At the MACE-MPA-0 (machine-learned potential) level, PtPbPO6 (P312) shows a G$_{H}$ of 45.86 GPa, an E$_{Hill}$ of 117.3 GPa, an elastic stiffness constant C$_{11}$ of 223.4 GPa, an elastic stiffness constant C$_{12}$ of 96.06 GPa, an elastic stiffness constant C$_{13}$ of 42.06 GPa and an elastic stiffness constant C$_{33}$ of 91.13 GPa.
At the r²SCAN level, Cd4SSe2Te (R3m) shows a wavenumber of the lowest-lying optical phonon at the Brillouin zone centre (negative if imaginary) of 24.36 cm^-1.
At the MEAM (force field) level, CoNi$_{5}$ (P4/mmm) shows an elastic stiffness constant C$_{44}$ of 128.4 GPa, a Hill-averaged Poisson ratio of 0.292, a longitudinal wave velocity of the polycrystalline aggregate of 5.994 km/s, a transverse wave speed c$_{T}$ in a polycrystalline solid of 3.250 km/s and a θ$_{D}$ from the mean sound velocity of 486.3 K.
At the r²SCAN level, AuCu$_{4}$Sn (F$\bar{4}$3m) shows an intrinsic resistivity at 300 K of 12.9 uOhm cm.
At the GGA-PBEsol level, Zn$_{2}$MgO$_{3}$ (P$\bar{3}$m1) shows an average volume per atom of 9.6 Å^3/atom.
According to HSE, RhAsSe (P2$_{1}$3) has a highest zone-center phonon frequency of the computed cell of 290.8 cm^-1.
At the HISS+SOC level, La$_{2}$Ni$_{3}$Ge (P$\bar{6}$m2) (+1% equibiaxial strain in (0001)) shows an average volume per atom of 20.3 Å^3/atom.
At the r²SCAN level, Fe$_{3}$PtNi$_{2}$ (P3m1) shows a formation energy from the elements of -0.01 eV atom⁻¹.